DFT results

(V_O + F) near the interface of amorphous SiO2 with overlying monoclinic HfO2(001), d_int = 2.0 Å (in a-SiO2, from interface #1) by TASK (remark: one site in one model; a metastable level in HSE06; the passivant doesn't stay bonded at the defect; the same calculation in HSE06 missed its lab check) => E(0/-1) − E_v, m-HfO2 2.63 eV
6-atom cobalt cluster supported on α-cristobalite SiO2(101) with Si-H groups at a coverage of 4.9 nm⁻², minimum-energy configuration found, non-reacted with the surface by r2SCAN+rVV10 (remark: this method missed its lab check; may include a change of the surface itself; rests on an intact structure that is metastable against reacting with the surface) => E_detach (one atom to an isolated adatom) 3.94 eV
rhodium silicide [Pnma, no. 62], vacancy-assisted Y migration, substitutional on the Rh site, paired with a Rh vacancy, b < a < c setting by RPBE on r2SCAN geometries (remark: the same calculation in r2SCAN missed its lab check; may not be converged with the cell's size; an upper bound) => Q at fixed vacancy concentration 0.82 eV
bare Ga2O3(010) in its β phase, ordered monolayer of the carboxylic acid C5H10O2 (R-COOH → RCOO* + H*, R = butyl, H* on a surface anion) by BEEF-vdW on rev-vdW-DF2 geometries (remark: this kind of calculation missed its lab check) => molecular areal density of lowest energy per molecule (candidates 1.46, 2.91 and 4.37) 1.46 molecules/nm²
HZO [Pc, no. 7], Ga–vacancy complex (Ga(Hf)–V(O)), O site, 2 Hf + 1 Zr neighbours at a mean 2.11 Å, net moment 0 μB at charge +1 and 1 μB at charge 0, metastable form at charge +1 by DD-r2SCAN + one-dimensional multiphonon theory with HSE06 coupling (remark: one charge is never the lowest (negative U); such values missed their lab check badly, and real capture can be far faster) => electron trapping cross-section at 300 K, direct multiphonon mechanism, trap charge +1 before capture 1.3e-15 cm²
the gas-phase protolysis SiH(N(CH3)2)3 + HCOOH → SiH(N(CH3)2)2(OCHO) + HN(CH3)2 by ωB97X-D3(BJ) => ΔS of reaction at 1 bar and 298 K 10.2 J/(mol K), change in zero-point energy on reaction 3.3 kJ mol⁻¹
hydroxylated monoclinic ZrO2(-111), with 4.5 bridging OH per nm², Ti atom (bonded to 4 Cl, and to 2 O of the surface) of intact adsorbed TiCl4, coverage 0.75 per nm² by r2SCAN ΔSCF on r2SCAN+rVV10 geometries (remark: its lab check passed, but had no case like this; its calibration, in a metal, may not carry over; a bond of the surface opens; less sure, as electrons probably drifted into a level that the hole pulls down; less sure for a transition metal in a compound) => binding energy E_b of the titanium 2p3/2 level with respect to the vacuum level of the surface without adsorbates (calibrated to one measured line) 462.75 eV
niobium nitride [P-6m2, no. 187], vacancy-assisted Os migration, on the Nb sublattice, in a pair with one Nb vacancy by optB86b-vdW on r2SCAN geometries (remark: not checked against measurements) => solute–vacancy binding energy (positive = attractive) 1.34 eV
SiO2 film on the Si(001) substrate, O atom (bonded to 2 Si at 1.63 Å with an angle of 144°; 3.1 Å from the defect's centre; 1.0 Å into the Si from the interface) at a Si dangling bond (backed by three Si, a model of the Pb1 centre) with B in place of the Si (charge -1; spin moment 1 μB; 1.0 Å into the Si from the interface) in a stack by PBEsol ΔSCF on HSE06 geometries (remark: atoms' shifts narrowly missed their lab check; one small model of the interface; the mean of any spin-split line; includes this model's interface dipole) => O 1s chemical shift from the average binding energy in the bulk-like region of the amorphous SiO2 in the absence of the defect -2.14 eV
titanium disilicide [Fddd, no. 70], migration of the Sb interstitial, cell setting with a < b < c by RPBE on r2SCAN geometries (remark: not checked against measurements) => activation energy for migration in three dimensions 1.97 eV, highest saddle-point energy along the Sb diffusion path relative to bulk Sb 5.26 eV
gaseous NbCl4(OSiMe3)⁻, doublet, anion of: tetrachloro(trimethylsiloxo)niobium by ωB97X-D3(BJ) => maximum Hirshfeld N_α − N_β on one Cl atom 0.06, Hirshfeld spin population summed over the trimethylsilanolate ligand 0.00
elementary step PF3* + * → PF2* + F* on Mo5Si3(110) with Si termination by harmonic transition-state theory on RPBE//rev-vdW-DF2 => log10(k_f/s⁻¹) at 200 °C 3.5, log10(k_f/s⁻¹) at 300 °C 5.0, log10(k_f/s⁻¹) at 400 °C 6.2, log10 k_b (s⁻¹ per site, unit coverages) at 300 °C -4.3, log10 of the probability of reaction per surface impingement from the gas at 300 °C -6.9